r2SCAN run on GaSiP (space group No. 8) finished: volume = 20.2 Å³ per atom
HSE06 run on Na3Sr3AsPSb (space group P-6) finished: volume = 27.9 Å³ per atom
EAM (force field) run on Co2CuPtNi3 (space group No. 2) finished: volume = 11.4 Å³ per atom
HSE06 run on La2Pt3MnSi4 (space group No. 115) finished: volume = 18.4 Å³ per atom
r2SCAN run on PbCdSn2Se4 (space group No. 47) finished: volume = 26.7 Å³ per atom
PBEsol run on ScCu3Ag2 (space group No. 160) finished: volume = 14.7 Å³ per atom
r2SCAN run on Ga5Sb3Se3 (space group No. 25) finished: volume = 28.1 Å³ per atom
r2SCAN+D3(BJ) run on AsSb2P3 (space group Cm) finished: volume = 24.8 Å³ per atom
BEEF-vdW run on PtTaNbTe6 (space group Cm) finished: volume = 29.0 Å³ per atom
HSE06 run on Mg3Lu4Co2 (space group No. 10) finished: volume = 22.7 Å³ per atom
PBEsol run on Ga2BAs2Sb (space group Imm2) finished: volume = 20.9 Å³ per atom
r2SCAN run on BaMnAlIn2 (space group No. 123) finished: volume = 24.8 Å³ per atom
MACE-MPA-0 (machine-learned potential) run on Hf3Sc3Mn2Ru4 (space group No. 139) finished: volume = 16.8 Å³ per atom
PBEsol run on SnSiO4 (space group Cmmm) finished: volume = 10.0 Å³ per atom
PET-OMAD-S (machine-learned potential) run on ordered IrBiTe0.75S0.25 (space group No. 146) finished: volume = 22.3 Å³ per atom
rMS-RPBEl run on V5W3 (space group No. 65) finished: volume = 14.3 Å³ per atom